- Ag4SiGeSe2Te4 [Cm]: DFT-r2SCAN ΔH_mix relative to Ag2GeSeTe2 (Cmc21) and Ag2SiSeTe2 (Cmc21) -1.265 meV/atom